With HSE06 hybrid DFT, we obtain for Sb on Al's site in alpha-Al2O3 (R-3c) (charge -3, spin 1/2, about C1 symmetry, nucleus: Sb with 3 O at 2.12 to 2.34 Å, part of the defect and with the most spin) (remark: this charge is never the stable one; the isotropic part lacks core polarization) a ¹²¹Sb Fermi contact hyperfine constant of -402 MHz and an axial hyperfine parameter b of ¹²¹Sb (A∥ = A_iso + 2b) of 457 MHz.